r2SCAN+rVV10 gives NaCs2SbSe4 in I-42m, no. 121 a lowest zone-center optical phonon frequency of 39 cm-1, a highest zone-centre vibrational frequency including the LO shift of 259 cm-1 and an average frequency of the IR-active modes of 71 cm-1.

r2SCAN+D4 gives WTe2O7 in Pmn2_1, no. 31 a lowest zone-center optical phonon frequency of 41 cm-1, a highest zone-centre vibrational frequency including the LO shift of 946 cm-1 and a minimum eigenvalue of the static dielectric tensor of 15.22.